DFT results

1L-SnS (SnS-type), biaxial strain ε = -4%, relaxation started from a polar configuration by r²SCAN (remark: not checked against measurements) => σ_armchair (2D, tension positive) -1.32 N/m, σ_zigzag (2D, tension positive) -2.61 N/m
monolayer GeSe (SnS type), initially polar structure relaxed at -2% armchair strain and fixed zigzag cell length by r²SCAN+rVV10 (remark: not checked against measurements) => σ_armchair (2D, tension positive) -0.35 N/m, σ_zigzag (2D, tension positive) -0.47 N/m
monolayer GeS (SnS type), initially polar structure relaxed at +2% armchair strain and fixed zigzag cell length by r²SCAN+rVV10 (remark: not checked against measurements) => σ_armchair (2D, tension positive) 0.36 N/m, σ_zigzag (2D, tension positive) 0.35 N/m
monolayer SnTe (SnS type), ε_zigzag = +4%, armchair axis fixed, relaxed from a polar configuration by LDA (remark: not checked against measurements; the polar form is unstable; another form is lower than the polar one) => σ_armchair (2D, tension positive) 0.94 N/m, σ_zigzag (2D, tension positive) 1.84 N/m